DFT results

Q: What does DFT-r2SCAN give for the neutral point defect V<sub>Sr</sub> in strontium titanium trioxide (space group P4mm, #99) (Sr-rich limit)?
A: The formation energy is 9.31 eV.

Task: estimate the r2SCAN+rVV10 result for the neutral point defect V<sub>Sn</sub> in stannous telluride (space group Pnma, #62) (Sn-rich limit).
Answer: formation energy 1.13 eV

Task: estimate the DFT-r2SCAN result for the neutral point defect V<sub>La</sub> in La<sub>3</sub>YIr<sub>8</sub> (space group R3m, #160) (Wyckoff position 3a at (0, 0, 0.5), La-rich limit).
Answer: formation energy 3.09 eV

Q: What does DFT-r2SCAN give for the neutral point defect V<sub>Ni</sub> in Sc<sub>2</sub>Ni<sub>2</sub>In (space group P4/mbm, #127) (Ni-rich limit)?
A: The formation energy is 0.74 eV.

Q: What does DFT-r2SCAN give for a neutral P vacancy in HfCrP (space group Pnma) (P-rich)?
A: The formation energy is 4.56 eV.

Q: What does DFT-r2SCAN give for a neutral Se vacancy in OsSbSe (space group P21/c) (Se-rich)?
A: The formation energy is 4.72 eV.

Task: estimate the DFT-r2SCAN result for the neutral point defect V<sub>Ru</sub> in RuIrO<sub>4</sub> (space group I4<sub>1</sub>md, #109) (Ru-rich limit).
Answer: formation energy 4.92 eV

Task: estimate the DFT-r2SCAN result for the neutral V(Zn) defect in Zn4KP3 (space group R-3m, no. 166) (site 6c at 0 0 0.2, Zn-rich).
Answer: formation energy 0.79 eV